Computed values

Ba3Zr2S6 in R-3c by r2SCAN+rVV10 -> volume-normalized absorption cross section of a small nanosphere in water (400–700 nm) 2.7 μm²/μm³, volume-normalized absorption cross section of a small nanosphere in water (700–1350 nm) 12 μm²/μm³
Pt2Si3 in P63/mmc by DFT (r2SCAN) -> volume-normalized absorption cross section of a small nanosphere in water (400–700 nm) 16 μm²/μm³, volume-normalized absorption cross section of a small nanosphere in water (700–1350 nm) 7.4 μm²/μm³
TaNb12Au3 in Pmmm by DFT (r2SCAN) -> volume-normalized absorption cross section of a small nanosphere in water (400–700 nm) 12 μm²/μm³, volume-normalized absorption cross section of a small nanosphere in water (700–1350 nm) 3.0 μm²/μm³
ScRh6GeP3 in P-6, #174 by DFT (r2SCAN) -> volume-normalized absorption cross section of a small nanosphere in water (400–700 nm) 12 μm²/μm³, volume-normalized absorption cross section of a small nanosphere in water (700–1350 nm) 4.4 μm²/μm³